Task: estimate the HSE06 hybrid DFT result for trigonal strontium silver copper antimonide SrAgCu2Sb2 (10-10) [P-3m1] (film 7.6 angstroms in thickness).
Answer: near-Fermi-level density of states (DOS, window half-width ≈ 0.2 eV) 0.324 states/eV per atom

Task: estimate the r2SCAN meta-GGA result for hexagonal intermetallic MoNi5 (10-10) [P-62m] (film 3.8 angstroms in thickness).
Answer: surface energy γ 2.77 J m-2

Q: What does PBEsol+SOC give for bandylite (BClCuH4O4)?
A: The largest on-site spin moment is 0.659 μ_B and the largest magnitude of the atomic orbital moment μ_L is 0.120 μ_B.

Task: estimate the PBEsol+D3(BJ) result for neutral F at an interstitial site (F_i) in orthorhombic AlAs2In3Sb2 [Amm2] (32-atom supercell).
Answer: theoretical energy separation between the highest filled and lowest empty states 0.000 eV